Compound  Symmetry  Case  Theory  Result
PtCoO2  R-3m  -0.75% biaxial strain in the (11-20) plane  revPBE  mean Fermi velocity 6.703 10⁵ m/s
ordered EuTe<sub>0.5</sub>Se<sub>0.5</sub>  #166  -  r²SCAN+rVV10  mean Fermi velocity 1.505 10⁵ m/s; largest spin moment on one atom 6.553 μB